Computed values

Formula & Space group & Case & Theory & Remark & Lattice constant a [Å] & Lattice constant c [Å] & Density [g/cm³] & Mean distance to the nearest neighbour [Å] & Shortest distance from In to its first shell of neighbours [Å] & Longest distance from In to its first shell of neighbours [Å] \\
\hline
intermetallic FeRh2In & R-3m & +1% biaxial strain in the (0001) plane & DFT-r2SCAN & not the ground state & 4.428 & 10.69 & 10.34 & 2.670 & 2.673 & 2.707 \\